With HSE06+BSE, we obtain for C8H14O6Se2 (space group P-1) (on the lattice of C8H14O6S2) a binding energy of the lowest direct exciton of 2.764 eV, an energy of the lowest bright exciton of 3.758 eV and a refractive index at 589 nm with excitons of 1.814.
Calculations on N (space group P63/mmc) with G0W0+BSE yield a binding energy of the lowest direct exciton of 6.213 eV, an energy of the lowest bright exciton of 12.23 eV and a refractive index at 589 nm with excitons of 1.290. When N2 (solid) is measured, the refractive index is 1.22 (at 488 nm, 60 K).
Calculations on BaMgAg2V2O8 (space group P-3) (+1.6% uniaxial strain along [0001], other dimensions held) with HSE06+BSE yield a binding energy of the lowest direct exciton of 1.012 eV, an energy of the lowest bright exciton of 3.711 eV and a refractive index at 589 nm with excitons of 2.165.
With HSE06+BSE, we obtain for Ca2Si3O8 (space group C2/m) a binding energy of the lowest direct exciton of 0.754 eV, an energy of the lowest bright exciton of 5.908 eV and a refractive index at 589 nm with excitons of 1.768.
With G0W0+BSE, we obtain for CsLiZrF6 (space group P312) (-3% biaxial strain in the (0001) plane) a binding energy of the lowest direct exciton of 3.692 eV, an energy of the lowest bright exciton of 7.358 eV and a refractive index at 589 nm with excitons of 1.473.
With HSE06+BSE, we obtain for MgLa2TiO6 (space group R-3) (on the lattice of MgLa2SnO6) (remark: doubtful) a binding energy of the lowest direct exciton of 0.736 eV, an energy of the lowest bright exciton of 4.158 eV and a refractive index at 589 nm with excitons of 2.280.
Calculations on CClN (space group Pmmn) (at 1.5 GPa) with HSE06+BSE yield a binding energy of the lowest direct exciton of 3.225 eV, an energy of the lowest bright exciton of 4.998 eV and a refractive index at 589 nm with excitons of 1.772.
Calculations on KAuC2N2 (space group R-3m) with HSE06+BSE yield a binding energy of the lowest direct exciton of 1.692 eV, an energy of the lowest bright exciton of 3.135 eV and a refractive index at 589 nm with excitons of 1.846. When KAuC2N2 (R-3) is measured, the refractive index is 1.6943 (at 589 nm, along c).
Calculations on C6H6N4O2 (space group P-1) (+2% biaxial strain in the (100) plane) with HSE06+BSE yield a binding energy of the lowest direct exciton of 2.320 eV and an energy of the lowest bright exciton of 2.952 eV.
With HSE06+BSE, we obtain for RbKCdO2 (space group I4mm) (+3% biaxial strain in the (001) plane) a binding energy of the lowest direct exciton of 1.381 eV, an energy of the lowest bright exciton of 2.288 eV and an onset of strong absorption (10 per μm) of 2.175 eV.
With HSE06+BSE, we obtain for Ge2ZrF8 (space group C2/m) (+1% uniaxial strain along [010]) a binding energy of the lowest direct exciton of 1.190 eV, an energy of the lowest bright exciton of 4.523 eV and a refractive index at 589 nm with excitons of 1.855.
Calculations on ferroelectric LiTaO3 (space group R3c) (+3.38% shear strain between [0001] and [11-20]) with HSE06+BSE yield a binding energy of the lowest direct exciton of 0.509 eV and a refractive index at 589 nm with excitons of 2.286. Experimentally, unstrained LiTaO3 (R3c) has a refractive index of 2.1834 (single crystal, at 600 nm).